VRh (Pm-3m) by MS2 → formation energy -0.27 eV/atom
SrMgRh$_{2}$N$_{2}$ (P4/mmm, tetragonal) by HSE12s → density of states within about 0.2 eV of the Fermi level 0.284 states/eV per atom